Computed values

crystal	space group	system	functional	IP (DD-RSH-CAM) [eV]	DD-RSH-CAM electron affinity [eV]
AlGaTl2O4 (10-11) surface	R3, #146	-	DD-RSH-CAM, with the vacuum from r2SCAN	6.26	2.25
ThTeF2 (011) surface	Pmmn, #59	-	DD-RSH-CAM, with the vacuum from r2SCAN+rVV10	5.32	2.98
NiZnF6 (01-12) surface	R-3, #148	-	DD-RSH-CAM, with the vacuum from r2SCAN+rVV10	13.50	7.24
KAs4O6F (001) surface	C2/m, #12	-	DD-RSH-CAM, with the vacuum from r2SCAN+rVV10	6.77	0.99
Tl2SiSe3 (111) surface	P-1, #2	-	DD-RSH-CAM, with the vacuum from r2SCAN+rVV10	5.24	3.05
HfZrO8Te2 (100) surface	P2_1, #4	-	DD-RSH-CAM, with the vacuum from r2SCAN+rVV10	6.99	1.16
TlInBr4Cl2	C2	(001) surface	DD-RSH-CAM, with the vacuum from r2SCAN+rVV10	8.86	4.99
TaOI2	C2/m	(100) surface	DD-RSH-CAM, with the vacuum from r2SCAN+rVV10	5.63	3.59
HgCa2Br6 (0001) surface	R-3, #148	against: CdTe	DD-RSH-CAM, with the vacuum from r2SCAN+rVV10	8.87	3.99